DFT results

AgTiVO5 (P21/c, No. 14) / r2SCAN+rVV10 / net moment 0.0 μB per atom
Sc3InSe4 (Pm) / r2SCAN+rVV10 / density 5.07 g/cm³ / energy above competing phases 24 meV/atom / cohesive energy 4.97 eV/atom / states at Fermi level 0.29 per eV per atom
Mg2CoIr5B2 (P4/mbm, No. 127) / r2SCAN / largest atomic moment 2.30 μB / magnetisation 0.00 T / size of the spin polarisation at Fermi level 0.00 % / lead of parallel spins over the best other order -19 meV per magnetic atom
FeScRuO5 (I4/mmm, No. 139) / r2SCAN+U / net moment 0.0 μB per atom